DFT results

Within DFT-PBEsol, a Ti_{Cu} center in hexagonal β-CuCNS (1 in 8) is found to have a substitutional energy of 0.9 eV.